DFT results

formula & space group & system & theory & remark & result \\
\hline
Ruddlesden–Popper O$_7$Sr$_3$Ti$_2$ & #139 & Ti-on-Sr antisite defect ($\mathrm{Ti_{Sr}}$), Wyck. 4e, frac. coords [0, 0, 0.18] & DD-RSH-CAM & further charges may be stable & classical nonradiative hole-trapping barrier (defect charge +1 before capture) 0.66 eV; peak emission energy E$_{em}$ for hole capture at charge +1 (if radiative) 2.10 eV \\
AuRh$_4$Sb$_3$Sr$_2$ & #115 & gold-197 Mössbauer spectra & r2SCAN meta-GGA & - & quadrupole splitting (QS) at the Au site 0.47 mm/s; zz component of the Au electric-field-gradient tensor in its principal axis system 4.44 ×10²¹ V/m²; quadrupole asymmetry parameter for gold 0.00 \\